When GeTa3S6 (space group P63/mcm, #193) is calculated with DFT (r2SCAN), the bulk modulus is 74 GPa.
When orthorhombic EuScO3 is calculated with DFT (r2SCAN), the bulk modulus is 170 GPa.
We ran r2SCAN+rVV10 on Li4MnSn2Se7 (space group Cc) and found that its bulk modulus is 33 GPa.
We ran DFT (r2SCAN) on CuMnGeS4 (space group Imma, #74) and found that its bulk modulus is 81 GPa.
When Sm4Mg7Ge6 (space group C2/m) is calculated with DFT (r2SCAN), the bulk modulus is 66 GPa.
When the Ni-Ir-Sn compound NiIrSn2 (space group P-3m1, #164) is calculated with DFT (r2SCAN), the bulk modulus is 140 GPa.
We ran DFT (r2SCAN) on the Cu-Ga compound Cu2Ga (space group P-62m, #189) and found that its bulk modulus is 138 GPa.
We ran DFT (r2SCAN) on the Rh-Sn-Bi compound Rh4Sn3Bi (space group Pm, #6) and found that its bulk modulus is 127 GPa.
We ran DFT (r2SCAN) on the Y-Sc-Ir compound Y5ScIr6 (space group Cmmm, #65) and found that its bulk modulus is 144 GPa.
When InCrF4 (indium chromium fluoride) (space group C2/c, #15) is calculated with r2SCAN+U, the bulk modulus is 39 GPa.
When Ag2Cu2AsO6 (space group C2/m, #12) is calculated with DFT (r2SCAN), the bulk modulus is 87 GPa.
When the Y-Pd-Cu compound YPd4Cu3 (space group P4/mmm, #123) is calculated with DFT (r2SCAN), the bulk modulus is 144 GPa.
When the Sc-Co-Cu-Ga compound Sc2CoCuGa4 (space group Amm2, #38) is calculated with DFT (r2SCAN), the bulk modulus is 115 GPa.
We ran DFT (r2SCAN) on Sr3CaAl8 (space group R3m) and found that its bulk modulus is 54 GPa.
When the La-Au compound LaAu12 (space group I4/mmm, #139) is calculated with DFT (r2SCAN), the bulk modulus is 129 GPa.
We ran DFT (r2SCAN) on the Co-Ni-Cu compound CoNi9Cu2 (space group P4/mmm, #123) and found that its bulk modulus is 210 GPa.
When Ba2Bi4Sb (barium bismuth antimonide) (space group I4/mmm, #139) is calculated with r2SCAN+rVV10, the bulk modulus is 40 GPa.
When YRuRh2C (yttrium ruthenium rhodium carbide) (space group P4/mmm, #123) is calculated with DFT (r2SCAN), the bulk modulus is 218 GPa.
We ran DFT (r2SCAN) on Sc2WSi2 (scandium tungsten silicide) (space group P4/mbm, #127) and found that its bulk modulus is 141 GPa.
When MgZr4Te8 (magnesium zirconium telluride) (space group C2/m, #12) is calculated with r2SCAN+rVV10, the bulk modulus is 40 GPa.
We ran DFT (r2SCAN) on the Hf-Zr-Pd-Ga compound HfZrPd4Ga2 (space group P-6m2, #187) and found that its bulk modulus is 164 GPa.
When Sr3VO6 (strontium vanadium oxide) (space group Cmc21, #36) is calculated with DFT (r2SCAN), the bulk modulus is 63 GPa.
When Na4MoO5 (space group P-1) is calculated with DFT (r2SCAN), the bulk modulus is 54 GPa.
When LaPd2GaSi (lanthanum palladium gallium silicide) (space group P4/nmm, #129) is calculated with DFT (r2SCAN), the bulk modulus is 119 GPa.